compound	symmetry	system	theory	result
Y3InO6	R-3	-	r²SCAN	crystallographic density D$_x$ 5.48 g/cm^3; energy relative to the most stable decomposition products 9 meV/atom; cohesive energy E$_c$ 6.54 eV per atom
SeTa$_2$Te$_2$	P2$_1$/m	-	r²SCAN	G-modulus 38 GPa; Young's modulus 95 GPa
IrSbSm	Pnma	(101) slab	r²SCAN	E$_{surf}$ 1.11 J m-2
Ca$_3$MgSe$_4$	P4/mmm	(110) slab	r2SCAN+rVV10	E$_{surf}$ 0.50 J m-2
Fe$_5$Sn	P$\bar{3}$m1	-	GGA-PBEsol	G-modulus 68 GPa; Young's modulus 180 GPa
Hf$_2$N$_3$Sc	P$\bar{3}$m1	-	linear response in r2SCAN	electron-phonon coupling constant 0.58
aluminum fluoride oxide	Pnma	-	r2SCAN+rVV10	G-modulus 60 GPa; Young's modulus 157 GPa
AlAsGa$_2$Te$_3$	Cm	-	r²SCAN	bulk modulus B 40 GPa